Computed values

We ran PBE on tetragonal Hf$_2$Fe$_2$SbTe in P-4m2 and found that its formation energy is -0.40 eV/atom.

When BaCuScS3 in Cmcm is calculated with r²SCAN, the formation energy is -1.89 eV/atom.

We ran r²SCAN+rVV10 on orthorhombic HgCdAsBr in Pmma and found that its formation energy is -0.42 eV/atom.

We ran PBE on hexagonal chromium nickel arsenide CrNiAs in P-62m and found that its formation energy is -0.20 eV/atom.

When monoclinic Hg$_2$AsCl$_2$ in C2/m is calculated with r²SCAN+rVV10, the formation energy is -0.60 eV/atom.

We ran r²SCAN on hexagonal sodium cadmium germanide Na$_2$CdGe in P6$_3$/mmc and found that its formation energy is -0.12 eV/atom.

We ran r²SCAN on ZrOF in P4/mmm and found that its formation energy is -3.43 eV/atom.

When Ag7Cr2F9 in P-3 is calculated with r²SCAN, the formation energy is -1.73 eV/atom.

We ran r²SCAN on Mn3CuP2 in P-4m2 and found that its formation energy is -0.41 eV/atom.

We ran r²SCAN on tetragonal rubidium scandium fluoride Rb$_2$ScF$_5$ in P4/mmm and found that its formation energy is -3.65 eV/atom.

When tetragonal cesium copper zinc selenide CsCuZnSe$_2$ in I-4m2 is calculated with HSE06, the formation energy is -0.88 eV/atom.

We ran r²SCAN on AgCo3CrSe5 in R3m and found that its formation energy is -0.39 eV/atom.

When PtTeSe in P3m1 is calculated with r²SCAN+D3, the formation energy is -0.42 eV/atom.

When rhombohedral InBiPo$_3$ in R3m is calculated with r²SCAN+rVV10, the formation energy is -0.18 eV/atom.

We ran r²SCAN+rVV10 on monoclinic lutetium chromium selenide LuCr$_3$Se$_6$ in C2/m and found that its formation energy is -1.15 eV/atom.

We ran r²SCAN on cubic GdY$_3$Au$_4$ intermetallic in Im-3m and found that its formation energy is -0.90 eV/atom.

We ran r²SCAN+U on rhombohedral PbSn(BO$_3$)$_2$ in R-3 and found that its formation energy is -2.24 eV/atom.

We ran r²SCAN+rVV10 on cubic SrIn$_2$O$_4$ (strontium indate) in Fd-3m and found that its formation energy is -2.23 eV/atom.

When CdHgB4O8 in P-4, #81 is calculated with r²SCAN, the formation energy is -2.04 eV/atom.

When triclinic ytterbium tantalum germanide YbTa$_4$Ge$_4$ in P-1 is calculated with r²SCAN, the formation energy is -0.46 eV/atom.

We ran r²SCAN on tetragonal sodium beryllium phosphide Na$_2$BeP in P4/nmm and found that its formation energy is -0.36 eV/atom.

We ran r²SCAN+rVV10 on tetragonal rubidium sodium tantalum sulfide Rb$_2$NaTaS$_4$ in I-42m and found that its formation energy is -1.41 eV/atom.

We ran r²SCAN on tetragonal potassium iridium germanide KIr$_2$Ge$_2$ in I4/mmm and found that its formation energy is -0.35 eV/atom.

We ran r²SCAN on D4 silver antimony telluride and found that its formation energy is -0.10 eV/atom. Experimentally, AgSbTe2 (Fm-3m) has a formation enthalpy of -0.115 eV/atom (298 K, EMF).